{"formula": "LaPd5Ge2", "sg": "Immm", "xc": "DFT (r2SCAN)", "free-carrier plasma energy without interband screening [eV]": 3.42, "lowest unscreened intraband plasma energy over electric-field directions [eV]": 3.02, "lowest plasmon energy [eV]": 12.80, "Q_LSP (−ε′/ε″) at 633 nm": 0.25, "fraction of incident sunlight absorbed by an opaque specimen [%]": 40, "visible light transmission (VLT) through a 10 nm film [%]": 27}
{"formula": "AuCu3-type YbSn3", "xc": "DFT (r2SCAN)", "free-carrier plasma energy without interband screening [eV]": 4.98, "lowest plasmon energy [eV]": 13.84, "Q_LSP (−ε′/ε″) at 633 nm": 1.0, "fraction of incident sunlight absorbed by an opaque specimen [%]": 20, "visible light transmission (VLT) through a 10 nm film [%]": 15, "average interband contribution to Im(ε) in the 800–2500 nm range": 87}
{"formula": "FeNiP", "sg": "P4/nmm", "xc": "DFT (r2SCAN)", "free-carrier plasma energy without interband screening [eV]": 3.00, "lowest unscreened intraband plasma energy over electric-field directions [eV]": 2.31, "lowest plasmon energy [eV]": 20.36, "fraction of incident sunlight absorbed by an opaque specimen [%]": 46, "visible light transmission (VLT) through a 10 nm film [%]": 23, "spectral width of the hyperbolic regime [eV]": 0.00}
{"formula": "YAl6", "sg": "P4/nbm", "xc": "DFT (r2SCAN)", "free-carrier plasma energy without interband screening [eV]": 4.70, "lowest unscreened intraband plasma energy over electric-field directions [eV]": 2.99, "lowest plasmon energy [eV]": 14.60, "Q_LSP (−ε′/ε″) at 633 nm": 0.03, "fraction of incident sunlight absorbed by an opaque specimen [%]": 31, "visible light transmission (VLT) through a 10 nm film [%]": 11}